rVV10 run on tetragonal CuSnBi [I4mm, No. 107] finished: formation energy from the elements = 0.16 eV atom⁻¹